At the DFT (LDA) level, the In_Mn defect in MnHfO3 (manganese hafnium oxide) [R3c] (substitution level 1/8) shows a cell length a of 5.308 Å, a c lattice constant of 14.19 Å, a mean distance between the dopant and its 6 nearest neighbours of 2.327 Å and a per-atom volume change ΔV/V0 of 1.805 %.
At the r²SCAN+D3(BJ) level, Pt6S5SeTe6 [P31m] shows a DOS within ~0.4 eV of EF of 0.358 states/eV per atom and an E_mix (ref. PtSTe and PtSeTe, both P-3m1) of 0.594 meV/atom.
At the DFT-PBE level, the neutral Br_i defect in vacancy-ordered double perovskite Br6PtRb2 [Fm-3m] (36-atom supercell, referenced to the pure elements) shows an E_form of 1.1 eV.
At the GW (G0W0@PBE) level, W3MoSe5STe2 [Pm] shows a calculated energy gap of 1.1 eV.
According to DFT-r2SCAN, a (100) slab of AuTlSe2 (gold thallium selenide) [I-4m2] (9.2 Å thick) has a specific surface energy of 0.0 J/m2.
At the rSCAN level, intermetallic CoTc [P4/mmm] shows a DOS within ~0.4 eV of EF of 1.107 states/eV per atom, a Drude plasma energy ħω_p averaged over directions of 7.418 eV, an unscreened plasma energy in the basal plane of 7.909 eV, a Drude plasma frequency for light polarized along c of 6.320 eV, a direction-averaged ρλ of 5.019 10⁻¹⁶ Ω m² and an ab-plane ρ × λ of 4.584 10⁻¹⁶ Ω m².
At the DFT-PBE level, a (100) slab of CsP2S6Tl [Imm2] (7.1 Å thick) (remark: doubtful: it includes the strain energy of another functional's geometry) shows a specific surface energy of 0.1 J/m2.
At the DFT-PBEsol level, Bi substituting for Te (next to 3 Nb) in NbWS2Te2 [P3m1] (12.5% Bi) shows a DOS within ~0.4 eV of EF of 0.394 states/eV per atom.